Simulation summary

- YNi₆Pt₆ in Immm, #71: r2SCAN Ni–Ni nearest-neighbor distance 2.46 angstrom, Ni–Pt nearest-neighbor distance 2.54 angstrom, Y–Pt nearest-neighbor distance 2.93 angstrom
- Y8GaTe4S3 in R-3m: r2SCAN+rVV10 Im ε_inter at ħω = 3 eV 5.4, Im ε_inter at ħω = 5 eV 7.9
- FrRbTiSe₃ in C2/m, #12: r2SCAN+rVV10 mean atomic volume 37 Å³ per atom
- CaPt4Au in F-43m, 197Au Mössbauer spectrum: r2SCAN Au Mössbauer ΔEQ 0.00 mm/s
- Cu₁₄AuSn in Amm2, #38: r2SCAN DOS at EF 0.33 per eV per atom
- calcium indium sulfide (CaIn₂S₄) in Imma, #74: r2SCAN shifted to the HSE06 gap static refractive index n(0) 2.44, optical permittivity ε_opt 5.96, n at 589 nm 2.61, long-wavelength birefringence 0.028, 589 nm birefringence 0.062, direct absorption edge (α = 1 μm⁻¹) 1.67 eV
- Tl₂LaHoS₄ in P2/m, #10: r2SCAN+rVV10 formation energy per atom -1.7 eV per atom
- Mg₂Sn₃O₈ in C2/m, #12: r2SCAN density-of-states mass of conduction electrons 0.32 mₑ, CB effective density of states at 300 K 4.6e+18 cm^-3, energy of the next conduction band above the lowest one 3.80 eV, hole eff. mass 2.7 mₑ, hole density-of-states effective mass 12 mₑ, 300 K effective density of valence-band states NV 1e+21 cm^-3
- Hf2PdSb in P21/m: r2SCAN Im ε_inter at ħω = 3 eV 13, Im ε_inter at ħω = 5 eV 11
- SrCdAsF in P4/nmm, #129: HSE06 theoretical energy gap 1.6 eV
- Mn2ZnIn in P4/mmm: r2SCAN absolute value of eQV_zz/h at the zinc nucleus 9.92 MHz, highest zero-field quadrupole resonance frequency of the Zn nuclei 2.98 MHz, principal component of the electric field gradient at the indium site 6.45 ×10²¹ V/m², η of the EFG at In 0.69, absolute value of eQV_zz/h at the indium nucleus 120 MHz, highest zero-field quadrupole resonance frequency of the In nuclei 19.3 MHz
- RbUTiO₅ in C2/c, #15: r2SCAN+U shifted to the HSE06 gap 589 nm refractive index along an indicatrix axis inclined at 8° to a 1.92, refractive index along the b axis at 589 nm 1.98, index of refraction at 589 nm almost perpendicular to the ab-plane 1.98
- Ti₂Ni₂Ir₂ZnAl in P4̄m2, #115: r2SCAN wavelength of the reflectance dip 410 nm, reflectivity at the dip wavelength 48 %
- Rb3InV2O8 in P-3m1: r2SCAN electron mass m* in the basal (ab) plane 4.8 mₑ
- Hf2SbAs in P63/mmc: r2SCAN formation energy per atom -0.9 eV per atom
- Y2RhAu3Al4 in P-4m2: r2SCAN principal component of the electric field gradient at the yttrium site 3.32 ×10²¹ V/m², η of the EFG at Y 0.39, principal component of the electric field gradient at the rhodium site -4.50 ×10²¹ V/m², η of the EFG at Rh 0.00